* orthorhombic CdZn3O4 [#31], negative charge carriers (e⁻): HSE06 with spin–orbit coupling S at carrier concentration 1e+18 cm⁻³ and T = 600 K -396 μV/K, S at carrier concentration 1e+19 cm⁻³ and T = 600 K -207 μV/K, S at carrier concentration 1e+20 cm⁻³ and T = 600 K -68 μV/K
* alpha-BeCl2 [Ibam], holes: r2SCAN with spin–orbit coupling S at carrier concentration 1e+18 cm⁻³ and T = 600 K 778 μV/K, S at carrier concentration 1e+19 cm⁻³ and T = 600 K 579 μV/K, S at carrier concentration 1e+20 cm⁻³ and T = 600 K 381 μV/K, S at carrier concentration 1e+21 cm⁻³ and T = 600 K 186 μV/K
* chalcopyrite Ga2AsP, negative charge carriers (e⁻): r2SCAN with spin–orbit coupling S at carrier concentration 1e+18 cm⁻³ and T = 600 K -609 μV/K, S at carrier concentration 1e+19 cm⁻³ and T = 600 K -413 μV/K, S at carrier concentration 1e+20 cm⁻³ and T = 600 K -230 μV/K, S at carrier concentration 1e+21 cm⁻³ and T = 600 K -91 μV/K
* laurionite-type Pb(OH)Br, negative charge carriers (e⁻): HSE06 with spin–orbit coupling S at carrier concentration 1e+18 cm⁻³ and T = 600 K -669 μV/K, S at carrier concentration 1e+19 cm⁻³ and T = 600 K -471 μV/K, S at carrier concentration 1e+20 cm⁻³ and T = 600 K -276 μV/K, S at carrier concentration 1e+21 cm⁻³ and T = 600 K -106 μV/K
* monoclinic Ba2Sn3O8 [#12], holes: HSE06 with spin–orbit coupling S at carrier concentration 1e+18 cm⁻³ and T = 600 K 719 μV/K, S at carrier concentration 1e+19 cm⁻³ and T = 600 K 521 μV/K, S at carrier concentration 1e+20 cm⁻³ and T = 600 K 323 μV/K, S at carrier concentration 1e+21 cm⁻³ and T = 600 K 133 μV/K
* tetragonal BiCuOSe [#129], holes: r2SCAN with spin–orbit coupling (remark: The undoped crystal's own electrons and holes change the coefficient by 10 μV/K or more up to 10¹⁸ per cm³ at 300 K, up to 10²⁰ at 600 K and up to 10²⁰ at 900 K, and the second set's often at heavier doping and lower temperature too. Those values, of which some even have their sign reversed, hang on the gap, and on giving electrons and holes the same relaxation time. r2SCAN usually makes a gap too narrow. HSE06 gives these bands a gap of 0.72 eV) S at carrier concentration 1e+18 cm⁻³ and T = 600 K -104 μV/K, S at carrier concentration 1e+19 cm⁻³ and T = 600 K 27 μV/K, S at carrier concentration 1e+20 cm⁻³ and T = 600 K 328 μV/K, S at carrier concentration 1e+21 cm⁻³ and T = 600 K 165 μV/K
* orthorhombic Cu2SiO3 [#36], holes: r2SCAN with spin–orbit coupling S at carrier concentration 1e+18 cm⁻³ and T = 600 K 774 μV/K, S at carrier concentration 1e+19 cm⁻³ and T = 600 K 576 μV/K, S at carrier concentration 1e+20 cm⁻³ and T = 600 K 381 μV/K, S at carrier concentration 1e+21 cm⁻³ and T = 600 K 206 μV/K
* monoclinic ZrTiO4 [#13], negative charge carriers (e⁻): HSE06 with spin–orbit coupling S at carrier concentration 1e+18 cm⁻³ and T = 600 K -771 μV/K, S at carrier concentration 1e+19 cm⁻³ and T = 600 K -572 μV/K, S at carrier concentration 1e+20 cm⁻³ and T = 600 K -376 μV/K, S at carrier concentration 1e+21 cm⁻³ and T = 600 K -189 μV/K
* rhombohedral CdAl4As4S [#160], holes: HSE06 with spin–orbit coupling S at carrier concentration 1e+18 cm⁻³ and T = 600 K 538 μV/K, S at carrier concentration 1e+19 cm⁻³ and T = 600 K 343 μV/K, S at carrier concentration 1e+20 cm⁻³ and T = 600 K 178 μV/K, S at carrier concentration 1e+21 cm⁻³ and T = 600 K 80 μV/K
* monoclinic Sb3O4Cl [#13], negative charge carriers (e⁻): r2SCAN with spin–orbit coupling S at carrier concentration 1e+18 cm⁻³ and T = 600 K -677 μV/K, S at carrier concentration 1e+19 cm⁻³ and T = 600 K -480 μV/K, S at carrier concentration 1e+20 cm⁻³ and T = 600 K -286 μV/K, S at carrier concentration 1e+21 cm⁻³ and T = 600 K -124 μV/K
* Ag2ZnSnS4 [I-42m], electrons: HSE06 with spin–orbit coupling S at carrier concentration 1e+18 cm⁻³ and T = 600 K -372 μV/K, S at carrier concentration 1e+19 cm⁻³ and T = 600 K -186 μV/K, S at carrier concentration 1e+20 cm⁻³ and T = 600 K -62 μV/K
* tetragonal Ba2AgSbO6 [#87], holes: r2SCAN with spin–orbit coupling (remark: The undoped crystal's own electrons and holes change the coefficient by 10 μV/K or more up to 10¹⁸ per cm³ at 600 K and up to 10²⁰ at 900 K, and the second set's often at heavier doping and lower temperature too. Those values, of which some even have their sign reversed, hang on the gap, and on giving electrons and holes the same relaxation time. r2SCAN usually makes a gap too narrow. HSE06 gives these bands a gap of 1.86 eV) S at carrier concentration 1e+18 cm⁻³ and T = 600 K 769 μV/K, S at carrier concentration 1e+19 cm⁻³ and T = 600 K 653 μV/K, S at carrier concentration 1e+20 cm⁻³ and T = 600 K 456 μV/K, S at carrier concentration 1e+21 cm⁻³ and T = 600 K 261 μV/K
* anorthite (CaAl2Si2O8) [#2], holes: r2SCAN with spin–orbit coupling (remark: The holes are so heavy that they may hop rather than move in bands, which the calculation assumes) S at carrier concentration 1e+18 cm⁻³ and T = 600 K 805 μV/K, S at carrier concentration 1e+19 cm⁻³ and T = 600 K 606 μV/K, S at carrier concentration 1e+20 cm⁻³ and T = 600 K 408 μV/K, S at carrier concentration 1e+21 cm⁻³ and T = 600 K 212 μV/K
* Ca4P2O [I4/mmm], holes: r2SCAN with spin–orbit coupling S at carrier concentration 1e+18 cm⁻³ and T = 600 K 645 μV/K, S at carrier concentration 1e+19 cm⁻³ and T = 600 K 448 μV/K, S at carrier concentration 1e+20 cm⁻³ and T = 600 K 261 μV/K, S at carrier concentration 1e+21 cm⁻³ and T = 600 K 109 μV/K
* monoclinic K2LiBO3 [#5], negative charge carriers (e⁻): HSE06 with spin–orbit coupling S at carrier concentration 1e+18 cm⁻³ and T = 600 K -503 μV/K, S at carrier concentration 1e+19 cm⁻³ and T = 600 K -307 μV/K, S at carrier concentration 1e+20 cm⁻³ and T = 600 K -131 μV/K
* SnS2 [Fd-3m], holes: r2SCAN with spin–orbit coupling S at carrier concentration 1e+18 cm⁻³ and T = 600 K 827 μV/K, S at carrier concentration 1e+19 cm⁻³ and T = 600 K 628 μV/K, S at carrier concentration 1e+20 cm⁻³ and T = 600 K 430 μV/K, S at carrier concentration 1e+21 cm⁻³ and T = 600 K 233 μV/K
* TeS2O8 [C2/m], electrons: r2SCAN with spin–orbit coupling S at carrier concentration 1e+18 cm⁻³ and T = 600 K -608 μV/K, S at carrier concentration 1e+19 cm⁻³ and T = 600 K -410 μV/K, S at carrier concentration 1e+20 cm⁻³ and T = 600 K -220 μV/K, S at carrier concentration 1e+21 cm⁻³ and T = 600 K -78 μV/K
* huntite (CaMg3(CO3)4), holes: r2SCAN with spin–orbit coupling (remark: The holes are so heavy that they may hop rather than move in bands, which the calculation assumes) S at carrier concentration 1e+18 cm⁻³ and T = 600 K 798 μV/K, S at carrier concentration 1e+19 cm⁻³ and T = 600 K 600 μV/K, S at carrier concentration 1e+20 cm⁻³ and T = 600 K 401 μV/K, S at carrier concentration 1e+21 cm⁻³ and T = 600 K 196 μV/K
* WAlB [Cmcm], electrons: r2SCAN with spin–orbit coupling (remark: The undoped crystal's own electrons and holes change the coefficient by 10 μV/K or more up to 10²¹ per cm³ at 300 K, up to 10²¹ at 600 K and up to 10²¹ at 900 K, and the second set's often at heavier doping and lower temperature too. Those values hang on the overlap, and on giving electrons and holes the same relaxation time. r2SCAN can close a real gap. HSE06 gives these bands no gap) S at carrier concentration 1e+18 cm⁻³ and T = 600 K -22 μV/K, S at carrier concentration 1e+19 cm⁻³ and T = 600 K -22 μV/K, S at carrier concentration 1e+20 cm⁻³ and T = 600 K -22 μV/K, S at carrier concentration 1e+21 cm⁻³ and T = 600 K -25 μV/K
* gamma-SnF2, holes: r2SCAN with spin–orbit coupling S at carrier concentration 1e+18 cm⁻³ and T = 600 K 639 μV/K, S at carrier concentration 1e+19 cm⁻³ and T = 600 K 441 μV/K, S at carrier concentration 1e+20 cm⁻³ and T = 600 K 249 μV/K, S at carrier concentration 1e+21 cm⁻³ and T = 600 K 92 μV/K
* monoclinic Sn2Nb2O7 [#12], negative charge carriers (e⁻): r2SCAN with spin–orbit coupling S at carrier concentration 1e+18 cm⁻³ and T = 600 K -744 μV/K, S at carrier concentration 1e+19 cm⁻³ and T = 600 K -546 μV/K, S at carrier concentration 1e+20 cm⁻³ and T = 600 K -351 μV/K, S at carrier concentration 1e+21 cm⁻³ and T = 600 K -174 μV/K
* Zn2SiO4-III [#62], negative charge carriers (e⁻): HSE06 with spin–orbit coupling S at carrier concentration 1e+18 cm⁻³ and T = 600 K -461 μV/K, S at carrier concentration 1e+19 cm⁻³ and T = 600 K -267 μV/K, S at carrier concentration 1e+20 cm⁻³ and T = 600 K -102 μV/K
* tetragonal Ag2BeSiS4 [#82], holes: HSE06 with spin–orbit coupling S at carrier concentration 1e+18 cm⁻³ and T = 600 K 760 μV/K, S at carrier concentration 1e+19 cm⁻³ and T = 600 K 562 μV/K, S at carrier concentration 1e+20 cm⁻³ and T = 600 K 366 μV/K, S at carrier concentration 1e+21 cm⁻³ and T = 600 K 184 μV/K
* orthorhombic Nb(S2)(P2S6) [#64], negative charge carriers (e⁻): HSE06 with spin–orbit coupling S at carrier concentration 1e+18 cm⁻³ and T = 600 K -687 μV/K, S at carrier concentration 1e+19 cm⁻³ and T = 600 K -489 μV/K, S at carrier concentration 1e+20 cm⁻³ and T = 600 K -292 μV/K, S at carrier concentration 1e+21 cm⁻³ and T = 600 K -105 μV/K